DFT results

* Cd2GaPN4 in Pmn21: DFT-PBEsol (remark: doubtful) direction-averaged optical dielectric constant 6.282, directionally averaged long-wavelength refractive index 2.506
* HfTi3Si2C6 in P3m1, +1.5% biaxial strain in the (0001) plane, other dimensions held: DFT-PBEsol (remark: doubtful) direction-averaged optical dielectric constant 16.29, directionally averaged long-wavelength refractive index 4.037
* BaZnCdO3 in Imm2: DFT-PBEsol (remark: doubtful) direction-averaged optical dielectric constant 5.246, directionally averaged long-wavelength refractive index 2.290
* MgAu2SiSe4 in Pmn2_1: SOGGA11 direction-averaged optical dielectric constant 7.184, directionally averaged long-wavelength refractive index 2.680